strontium cobalt silicide SrCoSi [P4/nmm]; SevenNet-0 (machine-learned potential) (remark: doubtful: it relaxed to a cell whose proportions differ from the given one's by over 8%); formation energy -0.5 eV atom⁻¹
(100) orthorhombic perovskite NaOsO3 surface, 10.7 Å film; vdW-DF-cx (remark: doubtful: it includes the strain energy of another functional's geometry); surface formation energy 1.4 J/m²